At the r2SCAN level, an In atom (with a share of the trapped electrons; neighbours O at 2.11, 2.22, 2.35, 2.45 and 2.49 Å; nearest metal In at 2.74 Å; 5.95 Å from the defect) at interstitial H (charge -1; as a hydroxyl; nearest metals Ga at 2.3 Å, Zn at 2.5 Å, Zn at 3.0 Å, In at 3.2 Å and Zn at 3.4 Å) in amorphous In-Ga-Zn oxide (In:Ga:Zn = 1:3:2) (remark: not checked against measurements; a learned potential made the glass; metals trap two of the electrons, and in HSE06 such forms are almost never as stable as charge +1; without the cell's charged background, about 0.2 eV higher per unit of positive charge; with the core hole its sign may differ) shows an In 1s BE shift (initial state only) vs. mean In BE of the defect-free film of -0.15 eV and an initial-state ΔBE(In 1s) vs. the same atom without the defect of -0.37 eV.
At the r2SCAN level, an In atom (neighbours O at 2.04, 2.15, 2.22 and 2.24 Å; H at 1.78 Å; nearest metal Ga at 3.07 Å; 1.78 Å from the defect) at an O vacancy holding one H (charge -1; as H on metal; the missing O was bonded to 2 In and 1 Ga; nearest metals In at 1.9 Å, Ga at 1.9 Å, In at 2.4 Å, Zn at 2.6 Å and Zn at 3.3 Å) in non-crystalline In–Ga–Zn oxide with [In]:[Ga]:[Zn] = 2:1:3 (remark: not checked against measurements; a learned potential made the glass; it may ionize in a larger cell; metals trap two of the electrons, and in HSE06 such forms are almost never as stable as charge +1; without the cell's charged background, about 0.2 eV higher per unit of positive charge; with the core hole its sign may differ) shows an In 1s BE shift (initial state only) vs. mean In BE of the defect-free film of -0.22 eV and an initial-state ΔBE(In 1s) vs. the same atom without the defect of -0.15 eV.